First-principles data

formula, method, remark, result
ferroelectric orthorhombic ZrO2(100) grown on rhombohedral BaGeF6(10-10), r2SCAN+rVV10, -, ideal work of separation (W_sep) 0.50 J/m²; shortest nearest-neighbor distance across the interface 2.39 angstrom; interface dipole potential 1.04 eV
cubic NbN(100) grown on orthorhombic BiF3(010), r2SCAN+rVV10, this method failed a lab check: work of separation, ideal work of separation (W_sep) 1.44 J/m²